DFT results

* TaMo2ReS8 (P3m1): DFT-r2SCAN magnetic moment per atom 0.06 Bohr magnetons per atom
* Co3Cu (P-6m2): DFT-PBEsol magnetic moment per atom 1.16 Bohr magnetons per atom
* MnNaO$_2$ (P$\bar{1}$, #2), biaxially strained by -3.6% in the (001) plane, cell otherwise fixed: DFT-PBEsol magnetic moment per atom 0.00 Bohr magnetons per atom
* VTi$_2$WO$_8$ (C2/m, #12), ε$_{biax}$ = +1% in the (010) plane: PW91 magnetic moment per atom 0.22 Bohr magnetons per atom
* GdKO$_2$ (R$\bar{3}$m, #166): DFT-PBEsol magnetic moment per atom 1.75 Bohr magnetons per atom
* MnRuO3 (R3c), +2% biaxial strain in the (0001) plane, other dimensions held: RPBE (remark: doubtful) magnetic moment per atom 0.60 Bohr magnetons per atom
* VTe (Cmcm, #63), in the VSe lattice: DFT-HSE06 magnetic moment per atom 0.00 Bohr magnetons per atom
* Sn$_2$FeMn$_5$ (Amm2, #38), in the Mn$_5$FeGe$_2$ lattice: r2SCAN+rVV10 magnetic moment per atom 2.35 Bohr magnetons per atom
* VHfSe$_4$, sheet, biaxial strain ε$_∥$ = +2%: DFT (LDA) magnetic moment per atom 0.18 Bohr magnetons per atom
* Ru$_2$CaSrO$_6$ (Amm2, #38), uniaxial strain ∥ [001]: -0.8%: DFT-PBEsol (remark: doubtful: the k-mesh, or the interpolation on it, may be too coarse) magnetic moment per atom 0.00 Bohr magnetons per atom
* MnFePtNi (Pmmm), +2% biaxial strain in the (100) plane: DFT-PBE (remark: not the ground state) magnetic moment per atom 1.44 Bohr magnetons per atom
* MnNi (P4/mmm, #123), in the NiPt lattice: DFT-PBEsol magnetic moment per atom 2.10 Bohr magnetons per atom